{"compound": "MoN", "space_group": "F-43m", "method": "PW91", "remark": "doubtful: it includes the strain energy of another functional's geometry", "relative energy E_rel (reference: P63mc structure) [meV/atom]": 327.4}
{"compound": "2H-SZn", "system": "initial structure: wurtzite", "method": "vdW-DF-cx", "relative energy E_rel (reference: P63mc structure) [meV/atom]": -0.34}
{"compound": "3C-SiC", "space_group": "F-43m", "method": "Tersoff (force field)", "relative energy E_rel (reference: P63mc structure) [meV/atom]": 0.00}